With rev-vdW-DF2, we obtain for ordered AlGeTe0.5Se0.5 [P2/m, no. 10] an electron effective mass of 0.09 m_0.
With TASK, we obtain for Hf2MoSe4Te2 [P-6m2, no. 187] (in the unit cell of W2MoSe4Te2) a density of electronic states g(E) within roughly 0.2 eV on either side of the Fermi level of 0.232 states/eV per atom.
With PET-MAD-S 1.6 (machine-learned potential), we obtain for In3Bi6SbAs2 [C2/m, no. 12] a bulk modulus B of 48 GPa.
Calculations on Hf7AlC2N2 [Pmm2] with r2SCAN yield a d_max from Al to its first coordination shell of 2.073 Å.
With r2SCAN+rVV10, we obtain for Zr2NbSe3Te3 [P3m1] a calculated band-gap energy of 0.0 eV.
With SevenNet-0 (machine-learned potential), we obtain for Mg2GeSe4 [Fd-3m, no. 227] a longitudinal wave velocity of the polycrystalline aggregate of 4.393 km/s, a transverse wave speed cT in a polycrystalline solid of 1.994 km/s and a Debye temperature (elastic) of 232.2 K.
Calculations on Co3Cu3Sn2 [Amm2, no. 38] with PBEsol (remark: doubtful) yield a magnetic moment per atom of 0.2 μ_B/atom.
Calculations on MgZn2WN4 [I-42m, no. 121] with HSE06 yield a calculated smallest direct gap of 3.564 eV.